Simulation summary

monoclinic HfO<sub>2</sub> in P2<sub>1</sub>/c, bismuth dopant on a hafnium site, M<sub>tot</sub> = 1 μ_B at q = 0, M<sub>tot</sub> = 0 μ_B at q = -1 | HISS (remark: one charge is never the lowest (negative U); such values missed their lab check) | PL FWHM (0 K, electron capture, initial charge 0) 0.63 eV
additional H atom in a-Ni<sub>50</sub>Zr<sub>50</sub>, single supercell, lowest-energy position, d(Zr) = 2.03, 2.05, 2.11, 2.12 Å | DFT-r2SCAN (remark: a learned potential made the glass) | ω<sub>min</sub> of the three H vibrational modes in the frozen-host approximation 1053 cm-1 | frozen-host H vibrational frequency ν<sub>2</sub> (second of three in ascending order) 1170 cm-1 | highest of the three normal-mode frequencies of hydrogen in a rigid host 1240 cm-1
isolated In⁰–Os⁰ atom pair, lowest electronic state found, head-on collision, vs. center-of-mass energy | scalar-relativistic ωB97M-V (remark: not checked against measurements; lacks spin-orbit coupling, which matters here) | closest-approach distance at 1 eV 2.064 Å | closest-approach distance at 3 eV 1.957 Å | closest-approach distance at 10 eV 1.766 Å | closest-approach distance at 30 eV 1.526 Å | closest-approach distance at 100 eV 1.241 Å
adsorbate-free Co(0001), reaction MoOCl4 → MoOCl3* + Cl* (dissociative adsorption), 0.84 nm² surface cell | r²SCAN+rVV10 (remark: not checked against measurements) | adsorption energy prior to reaction, negative for binding -4.33 eV | ΔE<sub>rxn</sub> from the separated reactants to the product -4.50 eV | reaction energy at the most stable site found, from separated reactants to product -4.78 eV